Calculated properties

When stannite SnCdAg2Se4 (+4.5% (110) biaxial strain) is calculated with B1WC (remark: doubtful: the run may have ended in a false, metastable or unconverged electronic or spin state), the theoretical Eg^dir is 0.167 eV.
We ran r2SCAN on TiScP2 in P4/mmm and found that its ρ_calc is 3.776 g cm⁻³, its mean nearest-neighbor separation is 2.565 Å, its a is 3.642 Å, its unit-cell edge length c is 5.131 Å and its ⟨d⟩ from the Ti site to its 6 NNs is 2.572 Å.